Be5NbO6 [C2/m, monoclinic] | r²SCAN+D3(BJ)-ATM | formation energy -2.01 eV per atom
Ba4Hg2BiAsSb2 [Pm, monoclinic] | AM05 (remark: doubtful: it includes the strain energy of another functional's geometry) | formation energy -0.79 eV per atom
Cd2Pb2SSe3 [P3m1, trigonal] | PET-OMAD-S (machine-learned potential) | formation energy -0.42 eV per atom
Y2PtPd [Fm-3m, cubic] | LDA+SOC (remark: doubtful: it includes the strain energy of another functional's geometry) | formation energy -1.01 eV per atom
InGa2BAsP3 [Cm, monoclinic] | vdW-DF2 (remark: doubtful: it includes the strain energy of another functional's geometry) | formation energy -0.05 eV per atom
WMo [Fd-3m, cubic] | RPA@r²SCAN | formation energy 0.00 eV per atom
Cs2TlInTe2 [Pm, monoclinic], SL with (m, n) = (1, 1) | MS2 | formation energy -0.60 eV per atom
Ga3Al2P2Bi3 [R3m, rhombohedral] | PBEsol | formation energy -0.06 eV per atom